r²SCAN predicts that La4Te3 [Cmmm] has a cell volume per atom of 37.2 Å3/atom.
r²SCAN predicts that NdMn2Si2 [I4/mmm] has a shear modulus G of 69 GPa and an elastic modulus of 165 GPa.
r²SCAN gives the (041) surface of HfTi2N [Cmmm] a surface energy σ of 2.36 J/m².
r2SCANh, of the electrons alone, at long wavelengths gives ZnAlAsS [Pmn21] a birefringence Δn of 0.028 and a refr. index of 2.551.